Computed values

| formula | symmetry | functional | result |
|---|---|---|---|
| KLi2I3 | P-4m2 | r2SCAN+rVV10 | in-plane electron effective mass m*_ab 0.32 mₑ; electron effective mass m_e* along the c direction 0.44 mₑ |
| AcBr₂F | R3m | r2SCAN+rVV10 | in-plane electron effective mass m*_ab 0.64 mₑ; electron effective mass m_e* along the c direction 1.4 mₑ |
| Li₂Si₃O₇ (lithium trisilicate) | Pbcm | r2SCAN | electron m* (∥ b) 0.53 mₑ; electron effective mass along a 0.56 mₑ; electron effective mass m_e* along the c direction 0.58 mₑ |
| KCr₃O₈ | C2/m | r2SCAN+U | electron m* (∥ b) 2.5 mₑ; electron effective mass along a direction 18° from [101̄] 7.6 mₑ; electron effective mass at 21° from the normal to the ab plane 15 mₑ |
| (NH₄)₂Zn₂P₆O₁₈·8H₂O | P1̄ | r2SCAN+rVV10 | electron effective mass along a direction 16° from [11̄1̄] 0.52 mₑ; conduction-band effective mass normal to that direction 0.51 mₑ |
| MgInAlF₆ | P312 | r2SCAN | in-plane electron effective mass m*_ab 0.75 mₑ; electron effective mass m_e* along the c direction 1.6 mₑ |
| Na3Ca2MoO6 | C2/m | r2SCAN+U | electron effective mass along a 4.2 mₑ; electron m* (∥ b) 22 mₑ; out-of-plane (⊥ ab) electron effective mass m* 24 mₑ |
| PI₃ (phosphorus triiodide) | P3̄1m | r2SCAN+rVV10 | in-plane electron effective mass m*_ab 0.75 mₑ; electron effective mass m_e* along the c direction 1.1 mₑ |
| ZnVCl₄ | P2/m | r2SCAN+U+rVV10 | m_e* (5° from [001]) 1.0 mₑ; conduction-band effective mass normal to that direction 0.49 mₑ |
| PbVO2(SeO3)F | Pbca | r2SCAN | electron effective mass along a 29 mₑ; electron m* (∥ b) 50 mₑ |
| ScF₃ (scandium trifluoride) | R3̄c | r2SCAN | in-plane electron effective mass m*_ab 1.9 mₑ; electron effective mass m_e* along the c direction 1.9 mₑ |
| C₆H₈O₄Zn | P2/c | r2SCAN+rVV10 | electron m* (∥ b) 1.4 mₑ; electron effective mass m_e* along the c direction 9.1 mₑ |
| KTl₂YBr₆ | R3 | r2SCAN+rVV10 | in-plane electron effective mass m*_ab 2.8 mₑ; electron effective mass m_e* along the c direction 1.2 mₑ |
| K₃LaAc₂S₆ | C2/m | r2SCAN+rVV10 | electron effective mass along a direction 15° from [101̄] 0.67 mₑ; conduction-band effective mass normal to that direction 0.63 mₑ |
| Ba₂La₂O₅ | Pnma | r2SCAN | electron effective mass along a 0.58 mₑ; electron effective mass m_e* along the c direction 0.59 mₑ; electron m* (∥ b) 0.66 mₑ |
| LiAcMn2H8 | R-3 | r2SCAN | in-plane electron effective mass m*_ab 0.73 mₑ; electron effective mass m_e* along the c direction 2.6 mₑ |
| FeCrO₂Br₂ | Pmm2 | r2SCAN+U+rVV10 | electron effective mass along a 0.76 mₑ |
| In₂NpBr₆ | P2₁/c | r2SCAN+rVV10 | m_e* (15° from [001]) 16 mₑ; electron m* (∥ b) 19 mₑ; electron mass in a direction 15° away from the perpendicular to the b–c plane 22 mₑ |
| peretaite (CaSb₄O₄(SO₄)₂(OH)₂·2H₂O) | - | r2SCAN+rVV10 | electron effective mass m_e* along the c direction 0.58 mₑ; electron m* (∥ b) 1.6 mₑ; electron effective mass m* parallel to the reciprocal axis a* 4.7 mₑ |
| Bi₂TeSCl₂ | P3m1 | r2SCAN+rVV10 | in-plane electron effective mass m*_ab 0.39 mₑ |
| C₁₃H₁₄N₂O₆ | P1 | r2SCAN+rVV10 | electron m* at 5° relative to the a axis 2.8 mₑ; electron effective mass along [111] 27 mₑ |
| C6H24I2N4O2 | P21/c | r2SCAN+rVV10 | electron mass in a direction 4° away from the perpendicular to the b–c plane 0.66 mₑ; electron m* (∥ b) 1.0 mₑ; m_e* (4° from [001]) 1.6 mₑ |
| ZrVO₄ | P2/c | r2SCAN+U | electron mass in a direction 39° away from the perpendicular to the b–c plane 5.5 mₑ; m_e* (39° from [001]) 8.3 mₑ; electron m* (∥ b) 13 mₑ |
| Cu2Zn3(AsO4)4 | P1 | r2SCAN | electron m* at 19° relative to the a axis 3.7 mₑ; m_e* (9° from [001]) 6.7 mₑ |
| UHBr2 | R3m | r2SCAN+rVV10 | in-plane electron effective mass m*_ab 1.5 mₑ; electron effective mass m_e* along the c direction 16 mₑ |
| NaYI₄ | P2/m | r2SCAN+rVV10 | electron m* (∥ b) 0.35 mₑ; electron mass in a direction 10° away from the perpendicular to the b–c plane 20 mₑ; m_e* (10° from [001]) 45 mₑ |
| Na₂S₂O₆·2H₂O | Pnma | r2SCAN | electron m* (∥ b) 1.2 mₑ; electron effective mass along a 1.9 mₑ; electron effective mass m_e* along the c direction 4.9 mₑ |
| Zr₂Ni₂InBi | I4̄2d | r2SCAN | in-plane electron effective mass m*_ab 0.64 mₑ; electron effective mass m_e* along the c direction 0.61 mₑ |
| PbCrPa₂O₈ | Cmmm | r2SCAN | electron effective mass m_e* along the c direction 0.80 mₑ; electron m* (∥ b) 0.93 mₑ; electron effective mass along a 4.1 mₑ |
| SrMgCdBr6 | P-31c | r2SCAN+rVV10 | in-plane electron effective mass m*_ab 0.39 mₑ; electron effective mass m_e* along the c direction 0.45 mₑ |
| CsLiMnTe₂ | I4̄m2 | r2SCAN+rVV10 | in-plane electron effective mass m*_ab 1.1 mₑ; electron effective mass m_e* along the c direction 4.7 mₑ |
| AgPS₃ | P4₂/mnm | r2SCAN+rVV10 | in-plane electron effective mass m*_ab 3.8 mₑ; electron effective mass m_e* along the c direction 2.5 mₑ |